Simulation summary

According to r2SCAN, Al2B5N4As3 [Imm2] has a density of 3.795 g/cm^3, an avg. NN distance r<sub>NN</sub> of 1.736 Å, an a-axis lattice constant of 2.618 Å, a unit cell dimension b of 2.926 Å, a unit cell dimension c of 44.42 Å and a mean radius of the first coordination shell around the arsenic site of 2.114 Å.
At the HSE06 level, TaNbWMo [F-43m] (+2.25% uniaxial strain along [001]) shows a computed E<sub>gap</sub> of 0.00 eV.
At the mBJ level, orthorhombic MgLu<sub>2</sub>O<sub>4</sub> [#64] (remark: doubtful) shows a reciprocal of the direction-averaged inverse hole effective mass of 2.518 m_0.
At the HSE06 level, FePb4S2Te3 [I4mm] shows a net magnetic moment μ of 0.40 μB per atom.